DFT results

* monoclinic ZrO2 (space group P21/c), interstitial C, charge +3, spin 1/2, about C1 symmetry, nucleus: Zr with 7 O at 2.02 to 2.37 Å, 4.56 Å from the atom with the most spin: PBEsol on HSE06 geometries (remark: this charge is never the stable one) ⁹¹Zr nuclear quadrupole coupling constant (NQCC) -37.9 MHz, Voronoi atomic spin population ρ 0.008 electrons